Co-Ni compound Co3Ni (P6_3/mmc), (0001) surface by RPBE (remark: on (0001), O next to Co, H to Co and Ni) => dissociative adsorption barrier of gas-phase H2O (RPBE) 0.89 eV, H2O dissociation TS energy (RPBE) 0.89 eV, RPBE energy of H2O fragments coadsorbed on neighboring sites -0.19 eV
La-Ir-Al compound La2Ir3Al5 (Ibam), (010) surface by RPBE (remark: on (010), with the saddle 0.04 eV below the gas) => dissociative adsorption barrier of gas-phase H2O (RPBE) 0.00 eV
CuSn2Sb3 (Cc), (11-1) surface by RPBE (remark: on the Sb side of (11−1), O next to Sn, H to Sb) => dissociative adsorption barrier of gas-phase H2O (RPBE) 0.60 eV, activation barrier Ea for H2O(ads) dissociation calculated with the RPBE functional 0.88 eV, H2O dissociation TS energy (RPBE) 0.60 eV, RPBE energy of H2O fragments coadsorbed on neighboring sites 0.07 eV
titanium tantalum silicide TiTaSi (Fmmm), (111) surface by RPBE (remark: on (111), with the saddle 0.43 eV below the gas) => dissociative adsorption barrier of gas-phase H2O (RPBE) 0.00 eV
scandium titanium nitride Sc4TiN5 (C2/m), (31-2) surface by RPBE (remark: on (31−2), with the saddle 0.26 eV below the gas) => dissociative adsorption barrier of gas-phase H2O (RPBE) 0.00 eV
scandium hafnium antimonide ScHf2Sb (Cmcm), (010) surface by RPBE (remark: on (010), O next to Sc, H to Sb and Sc) => dissociative adsorption barrier of gas-phase H2O (RPBE) 0.25 eV, activation barrier Ea for H2O(ads) dissociation calculated with the RPBE functional 0.85 eV, H2O dissociation TS energy (RPBE) 0.253 eV
Rh-Sn compound Rh7Sn3 (C2/m), (11-2) surface by RPBE (remark: on (11−2), next to Rh) => dissociative adsorption barrier of gas-phase H2O (RPBE) 0.83 eV, activation barrier Ea for H2O(ads) dissociation calculated with the RPBE functional 0.95 eV, H2O dissociation TS energy (RPBE) 0.833 eV
Ir-Al compound IrAl3 (P6_3/mmc), (10-10) surface by RPBE (remark: on (10−10), with the saddle 0.13 eV below the gas) => dissociative adsorption barrier of gas-phase H2O (RPBE) 0.00 eV
BeGeSb2 (I-42d), (110) surface by RPBE (remark: on (110), with the saddle 0.12 eV below the gas) => dissociative adsorption barrier of gas-phase H2O (RPBE) 0.00 eV
scandium zirconium nitride ScZr4N5 (I4/m), (001) surface by RPBE (remark: on (001), with the saddle 0.08 eV below the gas) => dissociative adsorption barrier of gas-phase H2O (RPBE) 0.00 eV
Heusler InAg2Sc, (110) surface by RPBE (remark: on (110), with the saddle 0.04 eV below the gas) => dissociative adsorption barrier of gas-phase H2O (RPBE) 0.00 eV
HfGeSe (P4/nmm), (001) surface by RPBE (remark: on (001), O next to Hf, H to Se) => dissociative adsorption barrier of gas-phase H2O (RPBE) 1.29 eV, activation barrier Ea for H2O(ads) dissociation calculated with the RPBE functional 1.40 eV, H2O dissociation TS energy (RPBE) 1.29 eV, RPBE energy of H2O fragments coadsorbed on neighboring sites 1.15 eV
CrCoAs (P-62m), (11-21) surface by RPBE (remark: on the CoAs side of (11−21), with the saddle 0.02 eV below the gas) => dissociative adsorption barrier of gas-phase H2O (RPBE) 0.00 eV
Li-Cu compound LiCu3 (I4/mmm), (112) surface by RPBE (remark: on (112), O next to Li, H to Cu) => dissociative adsorption barrier of gas-phase H2O (RPBE) 0.64 eV, activation barrier Ea for H2O(ads) dissociation calculated with the RPBE functional 1.03 eV, H2O dissociation TS energy (RPBE) 0.637 eV
Ni-Zn-Al compound Ni15Zn4Al (P4/mmm), (115) surface by RPBE (remark: on (115), O next to Al, H to Al and Ni) => dissociative adsorption barrier of gas-phase H2O (RPBE) 0.50 eV, activation barrier Ea for H2O(ads) dissociation calculated with the RPBE functional 0.63 eV, H2O dissociation TS energy (RPBE) 0.50 eV